DFT results

With LDA, we obtain for a (110) slab of CePtBi (F-43m) (9.6 Å film) (remark: doubtful: it includes the strain energy of another functional's geometry) a surface energy σ of 1.13 J/m2.
With vdW-DF, we obtain for a (11-20) slab of CaScCu2Ga2 (P-3m1) (6.4 Å film) (remark: doubtful: it includes the strain energy of another functional's geometry) a surface energy σ of 1.39 J/m2.
With HSE06, we obtain for a (010) slab of Mg2La3Au3Sn (Amm2) (13.1 Å film) (remark: doubtful: it includes the strain energy of another functional's geometry) a surface energy σ of 1.12 J/m2.
Calculations on the (10-10) surface of RhNiP (P-62m) (5.1 Å film) with optB88-vdW (remark: doubtful: it includes the strain energy of another functional's geometry) yield a surface energy σ of 1.65 J/m2.
Calculations on the (111) surface of Ti2Co6B (Fm-3m) (8.4 Å film) with PET-OMat-S (machine-learned potential) yield a surface energy σ of 2.49 J/m2.
With r2SCAN, we obtain for a (110) slab of Ti3GaC (C2/m) (5.9 Å film) a surface energy σ of 2.51 J/m2.
With PBEsol, we obtain for a (110) slab of MnPd2Sn (Fm-3m) (4.5 Å film) a surface energy σ of 1.24 J/m2.
Calculations on a (010) slab of ordered HgSe0.2Te0.8 (Cm) (6.8 Å film) with PBEsol yield a surface energy σ of 0.19 J/m2.
With HSE06, we obtain for a (11-20) slab of MgCdSTe (R3m) (4.3 Å film) a surface energy σ of 0.24 J/m2.
Calculations on the (11-20) surface of HfWN (P3m1) (4.7 Å film) with r2SCAN yield a surface energy σ of 2.36 J/m2.
With HSE06, we obtain for the (100) surface of Hf2TaMoSi2 (Pmn21) (7.0 Å film) (remark: doubtful: it includes the strain energy of another functional's geometry) a surface energy σ of 2.91 J/m2.
With PBEsol, we obtain for a (100) slab of PtAu3 (I4/mmm) (6.2 Å film) a surface energy σ of 1.49 J/m2.
Calculations on the (110) surface of SrCa5Mg4 (P4/mmm) (5.6 Å film) with r2SCAN yield a surface energy σ of 0.54 J/m2.
Calculations on a (110) slab of Heusler ScNi2Ga (8.4 Å film) with PET-OMat-S (machine-learned potential) yield a surface energy σ of 1.26 J/m2.
With BEEF-vdW, we obtain for the (100) surface of ScPd2In7 (I4/mmm) (9.0 Å film) (remark: doubtful: it includes the strain energy of another functional's geometry) a surface energy σ of 0.67 J/m2.
With PET-MAD-S 1.6 (machine-learned potential), we obtain for a (001) slab of Ag8In2Sn (C2/m) (12.7 Å film) a surface energy σ of 0.92 J/m2.
With PBEsol, we obtain for the (100) surface of GdCr2Si2 (I4/mmm) (3.8 Å film) a surface energy σ of 2.15 J/m2.
Calculations on a (100) slab of NbIr2Cu (I4/mmm) (7.9 Å film) with optB86b-vdW (remark: doubtful: it includes the strain energy of another functional's geometry) yield a surface energy σ of 3.02 J/m2.
With EAM (force field), we obtain for a (110) slab of Ta5Pd (P4/mmm) (7.0 Å film) a surface energy σ of 1.88 J/m2.
Calculations on the (101) surface of Ti4VGe3 (I4/mcm) (6.6 Å film) with PET-OMAD-S (machine-learned potential) yield a surface energy σ of 2.00 J/m2.
With LDA, we obtain for a (110) slab of nickel monoboride (NiB) (I4_1/amd) (5.2 Å film) (remark: doubtful: it includes the strain energy of another functional's geometry) a surface energy σ of 2.21 J/m2.
Calculations on the (10-10) surface of Zr2MoB6 (P6/mmm) (18.6 Å film) with SevenNet-0 (machine-learned potential) yield a surface energy σ of 2.52 J/m2.
With WC, we obtain for a (110) slab of VGeO4 (I4_1md) (8.9 Å film) (remark: doubtful: it includes the strain energy of another functional's geometry) a surface energy σ of 0.96 J/m2.
With SevenNet-0 (machine-learned potential), we obtain for a (10-10) slab of Mg3Y2Cu (P6_3/mmc) (10.2 Å film) a surface energy σ of 0.64 J/m2.
Calculations on a (110) slab of MgIrRhAl (F-43m) (10.7 Å film) with PET-OMat-S (machine-learned potential) yield a surface energy σ of 1.82 J/m2.
With PET-OMAD-S (machine-learned potential), we obtain for a (110) slab of Ru2PtGa3 (P4/mmm) (8.6 Å film) a surface energy σ of 1.47 J/m2.
Calculations on a (110) slab of PdAgZn2 (P4/mmm) (6.0 Å film) with PBEsol yield a surface energy σ of 1.32 J/m2.
Calculations on a (100) slab of Pd8SnAs2 (P-1) (13.4 Å film) with PET-MAD-S 1.6 (machine-learned potential) yield a surface energy σ of 1.23 J/m2.
Calculations on a (100) slab of Ti4N3 (I4/mmm) (8.4 Å film) with HSE06 (remark: doubtful: it includes the strain energy of another functional's geometry) yield a surface energy σ of 1.62 J/m2.
With PBEsol, we obtain for a (11-20) slab of Hf4C2AsS (P-6m2) (6.7 Å film) a surface energy σ of 2.47 J/m2.
Calculations on a (101) slab of Ba4Sr4Ca5 (I4/m) (16.5 Å film) with SOGGA (remark: doubtful: it includes the strain energy of another functional's geometry) yield a surface energy σ of 0.49 J/m2.
Calculations on a (11-20) slab of GaAlSe3 (R3c) (12.9 Å film) with LDA (remark: doubtful: it includes the strain energy of another functional's geometry) yield a surface energy σ of 0.47 J/m2.